Computed values

According to r2SCAN+rVV10, wz-Al0.75Sc0.25N with a cation-site Y concentration of 8.33% ((0001) film, -3% biaxial strain, one Al32Sc12Y4N48 SQS) has an effective CN of Al of 4.0, an average bond distance of Al to its bonded neighbors of 1.888 Å, an effective CN of Y of 4.0, an average bond distance of Y to its bonded neighbors of 2.178 Å, an effective CN of Sc of 3.9 and an average bond distance of Sc to its bonded neighbors of 2.060 Å. According to r2SCAN+rVV10, a single W adatom on W(110) with the in-plane lattice expanded by 3% in both directions has a d_TS(ad–W), shortest, lowest-barrier hop of 2.39 Å, a h_TS of the easiest hop (zero at the clean surface's outermost atom) of 1.85 Å, a net atomic charge from Bader analysis at the saddle of the easiest hop of -0.18 e and a magnitude of the adatom's Hirshfeld spin moment at the transition state of the lowest-barrier hop of 0.00 Bohr magnetons. At the PBEsol level, the scandium vacancy at the aluminum-terminated (111) face of Al2Sc in the C15 structure (non-reconstructed surface, lowest-γ termination) (remark: not checked against measurements) shows an effective formation energy E_f,eff at T = 300 °C, referenced to the stoichiometric bulk of 2.35 eV. At the ωB97M-V//ωB97X-D3(BJ) level, gaseous AlMe2(NHtBu) (name: (tert-butylamido)dimethylaluminium) (remark: not checked against measurements; the ion is at best metastable) shows an electron affinity E(optimized neutral) − E(optimized anion) of -0.35 eV and an anion vertical electron detachment energy (VEDE) of 0.35 eV. At the r²SCAN level, a Fe substitutional on Ru in ruthenium aluminide in Pm-3m (remark: not checked against measurements) shows a formation energy relative to the most stable Fe site in the extreme Ru-rich limit, where a native defect has zero formation energy of 1.09 eV, a formation energy relative to the most stable Fe site in the extreme Al-rich limit, where a native defect has zero formation energy of 0.00 eV and a formation energy above that of the most favorable Fe site, for chemical potentials at the middle of their allowed range of 0.14 eV. At the rev-vdW-DF2 level, the bond scission of adsorbed CH2C(CH2)CHO that gives CH2C(CH2)CO* and H* on ruthenium (0001) (remark: not checked against measurements) shows an energy change of the surface reaction, each species adsorbed on its own of -0.18 eV. At the r²SCAN level, the vacancy-C pair (V(O)–C(Al)) in α-aluminum oxide in R-3c (charge +3, atom: Al with 5 O at 1.75 to 1.97 Å, 2.1 Å from the defect) shows a ground-state q_Bader(Al) of 2.49 e and a shift in the QTAIM atomic charge of Al from its value in the defect-free crystal of -0.02 e. According to r²SCAN, a Ga atom (bonded to 4 O; to 5 O without the defect; 3.69 Å from the defect) at an O vacancy holding one H (charge -1; as H on metal; the missing O was bonded to 2 Ga and 2 Zn; nearest metals Ga at 1.4 Å, Ga at 1.7 Å, Ga at 2.1 Å, Ga at 3.0 Å and Ga at 3.6 Å) in amorphous Ga-Zn oxide (Ga:Zn = 5:1) (remark: such values missed their lab check; a learned potential made the glass; metals trap two of the electrons, and in HSE06 such forms are almost never as stable as charge +1) has a nuclear quadrupole coupling constant C_Q of ⁷¹Ga of -18.4 MHz and an electric-field-gradient (EFG) asymmetry η of 0.74. At the r²SCAN level, an O atom (bonded to 2 In and 2 Zn; 3.93 Å from the defect) at an O vacancy (charge 0; the missing O was bonded to 3 In; nearest metals In at 1.8 Å, In at 1.9 Å, In at 2.3 Å, Ga at 3.2 Å and Zn at 3.6 Å) in low-density a-InGaZnO4 (ρ = 4.75 g/cm³) (remark: such values missed their lab check; a learned potential made the glass) shows a ¹⁷O quadrupolar coupling constant C_Q of 2.24 MHz and an electric-field-gradient (EFG) asymmetry η of 0.46. At the HSE06-D3(BJ)//r2SCAN+rVV10 level, the reaction Cl* + H* → HCl(g) (recombinative desorption) at the two atoms of one dimer (Si-Cl and Si-H) on otherwise clean Si(001)-2×1 with one Sn atom at the nearest like top-layer site not bonded to the site (surface supercell of 2.36 nm²) (remark: r2SCAN+rVV10 missed its lab check on barriers; no saddle was found) shows an activation energy E_a of 2.81 eV. At the (RPA+rSE)@PBEsol//r2SCAN+rVV10 level, the reaction HF(g) → HF(surface, split or whole) on hydroxylated α-cristobalite SiO2(101) with 4.9 single silanols per nm², after adsorption of 0.6 HF per nm² (cell area 1.63 nm²) (remark: not checked against measurements) shows a mean ΔE_rxn from zero up to this coverage of -1.01 eV. At the r2SCAN + one-dimensional multiphonon theory with HSE06 coupling level, Cd on Si's site in beta-Si3N4 in P63/m (net spin 2 μB at charge 0 and 1 μB at charge -1) (remark: the spin is unsure; from an extrapolated curve; near or past the s-wave limit, so it only shows fast capture; such values missed their lab check badly, and real capture can be far faster) shows a direct multiphonon hole capture cross-section at 300 K, charge state -1 of 4.8e-13 cm². According to harmonic transition-state theory on rev-vdW-DF2, the reaction HCl* → Cl* + H* on N-terminated ε-TaN(10-11) (remark: this method missed its lab check on barriers; no saddle, as the path falls straight to the products; a reactant or product has no intact minimum) has a lg(k_rev/s⁻¹) at 300 °C, site-normalised, unit coverages of -9.0. According to r2SCAN+rVV10, polar orthorhombic Hf0.5Zr0.5O2 (space group Pca2₁) ((001) film, -3% biaxial strain, one Hf16Zr16O64 SQS) (remark: not checked against measurements) has an a-axis length of 5.093 Å, a cell length b of 4.889 Å and a cell parameter c of 5.169 Å. At the HISS level, interstitial oxygen near the interface of SiO2 on Si3N4 (host a-Si3N4, depth from interface 1: 0.5 Å, bonded neighbors: 2 Si at q = +1, 2 Si at q = -2) (remark: one site in one model; shallow levels aren't counted; the defect moves or rebonds away from this site; its depth differs with its charge) shows an equilibrium trap charge state with E_F at E_v of a-Si3N4 of 1 e and a thermodynamically stable charge state for E_F at the a-Si3N4 CBM of -2 e. According to optB88-vdW//r2SCAN+rVV10, the reaction O-H* + HfCp2Cl2 → O-Hf(C5H5)2Cl* + HCl (HfCp2Cl2 = dichlorobis(cyclopentadienyl)hafnium) on Cu2O(100) with 5.6 bridging OH per 100 Å² (model for the native oxide on copper) (supercell area of 1.43 nm²) (remark: not checked against measurements) has a reaction energy before product desorption, relative to the separated reactants of -0.70 eV, a ΔE_rxn (separated reactants → separated products) of -0.38 eV, a ΔE, separated reactants → separated products, annealed surface of -0.56 eV and an energy cost of desorbing the volatile by-product of 0.32 eV.